Computed values

According to HSE, W on Si's site near the interface of Si4O5N2 on Si(001) (1.4 Å into the amorphous Si4O5N2 from interface 2, at a site bonded to 1 N + 3 O) (remark: one site in one model; this method missed its lab check) has a (+1/0) charge transition level above the Si VBM of 0.65 eV, a distance of the (+1/0) trap level below EC of Si of 0.48 eV, a +1/0 CTL referenced to the VBM of amorphous Si4O5N2 of 2.91 eV and a trap depth below the conduction band of amorphous Si4O5N2, +1/0 transition of 3.10 eV. At the r²SCAN level, WC (space group P-6m2) (WC structure, uniaxial tensile stress along [0001] superimposed on a constant 4 GPa hydrostatic pressure, stress and strain measured from the pressurized state) shows a lowest vibrational frequency of a small supercell strained 10% in tension (rigid translations removed, imaginary shown as negative) of 3.19 THz and a lowest vibrational frequency of a small supercell strained 12.5% in tension (rigid translations removed, imaginary shown as negative) of 3.02 THz.